Task: estimate the optB88-vdW result for Hf2Au3Cu (110) in P4mm, No. 99 (slab thickness = 9.8 Å) (remark: doubtful: it includes the strain energy of another functional's geometry).
Answer: surface energy 1.37 J m-2

Q: What does PBEsol give for SnSiO4 (010) in Cmmm, No. 65 (slab thickness = 12.9 Å)?
A: The surface energy is 1.24 J m-2.

Task: estimate the BEEF-vdW result for MgRuO4 (001) in P2/c, No. 13 (slab thickness = 12.6 Å) (remark: doubtful: it includes the strain energy of another functional's geometry).
Answer: surface energy 0.98 J m-2

Task: estimate the r2SCAN result for Rb2PtAs2 (100) in Cmcm, No. 63 (slab thickness = 9.9 Å).
Answer: surface energy 0.35 J m-2

Task: estimate the PET-OMAD-S (machine-learned potential) result for Zr4Al (001) in I4/m, No. 87 (slab thickness = 4.2 Å).
Answer: surface energy 1.40 J m-2

Q: What does HISS give for Y3Cu4Zn2 (110) in C2/m, No. 12 (slab thickness = 11.6 Å) (remark: doubtful: it includes the strain energy of another functional's geometry)?
A: The surface energy is 1.27 J m-2.

Task: estimate the r2SCAN result for the (100) surface of LaPdGe2Si in I4mm (8.9 Å film).
Answer: surface energy 0.89 J m-2

Q: What does PET-OMAD-S (machine-learned potential) give for Ag3PTe4 (110) in Pmn21, No. 31 (slab thickness = 11.3 Å)?
A: The surface energy is 0.09 J m-2.

Q: What does LDA give for Ca2Hf3O8 (110) in C2/m, No. 12 (slab thickness = 16.4 Å) (remark: doubtful: it includes the strain energy of another functional's geometry)?
A: The surface energy is 1.32 J m-2.

Task: estimate the PBEsol result for the (11-20) surface of Ti4CrAlC2 in P-6m2 (6.0 Å film) (remark: doubtful).
Answer: surface energy 2.39 J m-2

Q: What does r2SCAN give for ScFeAl2 (110) in P4/mmm, No. 123 (slab thickness = 4.1 Å)?
A: The surface energy is 1.47 J m-2.

Task: estimate the SevenNet-l3i5 (machine-learned potential) result for the (101) surface of Nb4W5Mo in P4/mmm (12.5 Å film).
Answer: surface energy 3.78 J m-2

Task: estimate the PBEsol result for Ta7Ir6 (10-11) in R-3m, No. 166 (slab thickness = 8.9 Å).
Answer: surface energy 3.07 J m-2

Task: estimate the r2SCAN result for CaNi2O5 (100) in Pmmn, No. 59 (slab thickness = 7.2 Å).
Answer: surface energy 0.65 J m-2

Q: What does r2SCAN give for the (100) surface of FeSb2O6 in P42/mnm (4.7 Å film)?
A: The surface energy is 1.27 J m-2.

Task: estimate the PBEsol result for Zr2FeSi2 (100) in P4/mbm, No. 127 (slab thickness = 9.2 Å).
Answer: surface energy 2.34 J m-2